{"formula": "rhombohedral Al3 In1 P3 Sb1(11-20)", "sg": "R3m", "case": "film 8.1 angstroms in thickness", "xc": "HSE", "average distance from each atom to its closest neighbor [Å]": 2.402, "geometric slab thickness excluding atomic radii [Å]": 7.253, "min. internuclear distance [Å]": 2.322}
{"formula": "hexagonal Ru-Cu compound RuCu(11-20)", "sg": "P-6m2", "case": "film 5.2 angstroms in thickness", "xc": "r²SCAN", "average distance from each atom to its closest neighbor [Å]": 2.447, "geometric slab thickness excluding atomic radii [Å]": 3.643, "min. internuclear distance [Å]": 2.402}
{"formula": "Sr2HgAsSb", "sg": "Cmc21", "case": "(100) surface, 9.2 Å film", "xc": "HSE", "average distance from each atom to its closest neighbor [Å]": 2.848, "geometric slab thickness excluding atomic radii [Å]": 9.491, "min. internuclear distance [Å]": 2.561}
{"formula": "tetragonal Br4 Cl2 Rb2 Te1(101)", "sg": "I4/m", "case": "film 6.1 angstroms in thickness", "xc": "r²SCAN", "average distance from each atom to its closest neighbor [Å]": 2.813, "geometric slab thickness excluding atomic radii [Å]": 3.327, "min. internuclear distance [Å]": 2.561}
{"formula": "tetragonal sodium silver chloride NaAg4Cl5(100)", "sg": "I4/mmm", "case": "film 3.9 angstroms in thickness", "xc": "r²SCAN", "average distance from each atom to its closest neighbor [Å]": 2.598, "geometric slab thickness excluding atomic radii [Å]": 2.474, "min. internuclear distance [Å]": 2.580}
{"formula": "tetragonal barium platinum boride BaPt4B4(001)", "sg": "I4/m", "case": "film 3.5 angstroms in thickness", "xc": "r²SCAN", "average distance from each atom to its closest neighbor [Å]": 2.048, "geometric slab thickness excluding atomic radii [Å]": 2.753, "min. internuclear distance [Å]": 1.870}
{"formula": "orthorhombic Ni-Ga compound Ni5Ga6(001)", "sg": "Immm", "case": "film 17.8 angstroms in thickness", "xc": "r²SCAN", "average distance from each atom to its closest neighbor [Å]": 2.432, "geometric slab thickness excluding atomic radii [Å]": 16.09, "min. internuclear distance [Å]": 2.374}
{"formula": "monoclinic Mn-Fe compound Mn5Fe2(001)", "sg": "C2/c", "case": "film 6.2 angstroms in thickness", "xc": "GGA-PBEsol", "remark": "doubtful", "average distance from each atom to its closest neighbor [Å]": 2.350, "geometric slab thickness excluding atomic radii [Å]": 5.728, "min. internuclear distance [Å]": 2.314}
{"formula": "rhombohedral zinc cyanamide(10-10)", "sg": "R-3m", "case": "film 9.3 angstroms in thickness", "xc": "HSE", "average distance from each atom to its closest neighbor [Å]": 1.410, "geometric slab thickness excluding atomic radii [Å]": 9.058, "min. internuclear distance [Å]": 1.184}
{"formula": "monoclinic Mg-Zn-Al compound Mg3ZnAl(110)", "sg": "C2/m", "case": "film 8.3 angstroms in thickness", "xc": "r²SCAN", "average distance from each atom to its closest neighbor [Å]": 2.793, "geometric slab thickness excluding atomic radii [Å]": 8.295, "min. internuclear distance [Å]": 2.694}
{"formula": "orthorhombic magnesium orthosilicate(001)", "sg": "Fddd", "case": "film 13.5 angstroms in thickness", "xc": "HSE", "average distance from each atom to its closest neighbor [Å]": 1.735, "geometric slab thickness excluding atomic radii [Å]": 12.26, "min. internuclear distance [Å]": 1.623}
{"formula": "MoN2", "sg": "P-6m2", "case": "(11-20) surface, 14.4 Å film", "xc": "r²SCAN", "average distance from each atom to its closest neighbor [Å]": 1.602, "geometric slab thickness excluding atomic radii [Å]": 13.02, "min. internuclear distance [Å]": 1.314}
{"formula": "inverse perovskite Sr3GeO(100)", "sg": "Pnma", "case": "film 3.5 angstroms in thickness", "xc": "HSE", "average distance from each atom to its closest neighbor [Å]": 2.571, "geometric slab thickness excluding atomic radii [Å]": 2.147, "min. internuclear distance [Å]": 2.406}
{"formula": "tetragonal Ba-In-Bi compound BaIn4Bi2(100)", "sg": "P42/mnm", "case": "film 9.1 angstroms in thickness", "xc": "r²SCAN", "average distance from each atom to its closest neighbor [Å]": 3.167, "geometric slab thickness excluding atomic radii [Å]": 8.818, "min. internuclear distance [Å]": 2.922}
{"formula": "orthorhombic hafnium cobalt silicide HfCoSi2(001)", "sg": "Cmcm", "case": "film 7.8 angstroms in thickness", "xc": "r²SCAN", "average distance from each atom to its closest neighbor [Å]": 2.358, "geometric slab thickness excluding atomic radii [Å]": 6.026, "min. internuclear distance [Å]": 2.139}
{"formula": "tetragonal titanium vanadium nitride TiVN(100)", "sg": "P4/nmm", "case": "film 7.5 angstroms in thickness", "xc": "r²SCAN", "average distance from each atom to its closest neighbor [Å]": 1.981, "geometric slab thickness excluding atomic radii [Å]": 6.128, "min. internuclear distance [Å]": 1.889}
{"formula": "cubic Mg-Pt-Ni-Al compound MgPtNiAl(110)", "sg": "F-43m", "case": "film 8.5 angstroms in thickness", "xc": "r²SCAN", "average distance from each atom to its closest neighbor [Å]": 2.541, "geometric slab thickness excluding atomic radii [Å]": 6.997, "min. internuclear distance [Å]": 2.463}
{"formula": "orthorhombic barium calcium germanide BaCa3Ge2(110)", "sg": "Pmc21", "case": "film 4.3 angstroms in thickness", "xc": "HSE", "average distance from each atom to its closest neighbor [Å]": 3.045, "geometric slab thickness excluding atomic radii [Å]": 3.590, "min. internuclear distance [Å]": 2.996}
{"formula": "scandium nickel silicide Sc2Ni6Si", "case": "film, in (100) orientation,, around 8 Å in thickness, indices relative to the ordered structure's axes, outermost Ni exchanged for Co", "xc": "GGA-PBEsol", "average distance from each atom to its closest neighbor [Å]": 2.345, "thickness t measured between outermost atomic centres [Å]": 6.580, "shortest interatomic distance between a substituted site and the remainder of the film [Å]": 2.232}
{"formula": "tetragonal Mg-Au-Zn compound Mg6AuZn(100)", "sg": "I4/mmm", "case": "film 4.6 angstroms in thickness", "xc": "r²SCAN", "average distance from each atom to its closest neighbor [Å]": 2.865, "geometric slab thickness excluding atomic radii [Å]": 3.163, "min. internuclear distance [Å]": 2.749}
{"formula": "cubic magnesium titanium oxide MgTi4O8(001)", "sg": "F-43m", "case": "film 8.4 angstroms in thickness", "xc": "r²SCAN", "average distance from each atom to its closest neighbor [Å]": 1.929, "geometric slab thickness excluding atomic radii [Å]": 6.369, "min. internuclear distance [Å]": 1.841}
{"formula": "monoclinic As1 Ga4 In1 Sb4(010)", "sg": "Cm", "case": "film 8.6 angstroms in thickness", "xc": "HSE", "average distance from each atom to its closest neighbor [Å]": 2.589, "geometric slab thickness excluding atomic radii [Å]": 7.418, "min. internuclear distance [Å]": 2.444}
{"formula": "hexagonal Y-Zr compound YZr3(0001)", "sg": "P63/mmc", "case": "film 10.4 angstroms in thickness", "xc": "r²SCAN", "average distance from each atom to its closest neighbor [Å]": 3.073, "geometric slab thickness excluding atomic radii [Å]": 8.549, "min. internuclear distance [Å]": 2.999}
{"formula": "tetragonal Ag-In compound AgIn5(110)", "sg": "P4/mmm", "case": "film 4.6 angstroms in thickness", "xc": "r²SCAN", "average distance from each atom to its closest neighbor [Å]": 3.032, "geometric slab thickness excluding atomic radii [Å]": 2.529, "min. internuclear distance [Å]": 2.754}